Q: What does PBEsol give for zirconium germanate (I4_1/amd)?
A: The total (electronic + ionic) dielectric constant is 15.